DFT results

C8H20Cu3N2O14P4 in P-1 was studied in r2SCAN+rVV10, where its rms displacement at 298 K (Cu, a) equals 0.116 Å, its rms displacement at 298 K (Cu, b) equals 0.085 Å, its rms displacement at 298 K (Cu, c) equals 0.105 Å, its rms displacement at 298 K (C, a) equals 0.138 Å, its rms displacement at 298 K (C, b) equals 0.128 Å and its rms displacement at 298 K (C, c) equals 0.150 Å.

Cu2CdSnTeSe3 in #8 was studied in r2SCAN + spin-orbit coupling (remark: The undoped crystal's own electrons and holes change the coefficient by 10 μV/K or more up to 10¹⁹ per cm³ at 300 K, up to 10²⁰ at 600 K and up to 10²⁰ at 900 K, and the second set's often at heavier doping and lower temperature too. Those values, of which some even have their sign reversed, hang on the gap, and on giving electrons and holes the same relaxation time. r2SCAN usually makes a gap too narrow. HSE06 gives these bands a gap of 0.53 eV), where its undoped conductivity over relaxation time (best conducting, 300 K) equals 0.52 ×10¹⁸ per Ω m s, its undoped conductivity over relaxation time (best conducting, 600 K) equals 1.6 ×10¹⁸ per Ω m s, its undoped conductivity over relaxation time (best conducting, 900 K) equals 3.5 ×10¹⁸ per Ω m s, its undoped conductivity over relaxation time (second, 300 K) equals 0.49 ×10¹⁸ per Ω m s, its undoped conductivity over relaxation time (second, 600 K) equals 1.6 ×10¹⁸ per Ω m s and its undoped conductivity over relaxation time (second, 900 K) equals 3.3 ×10¹⁸ per Ω m s.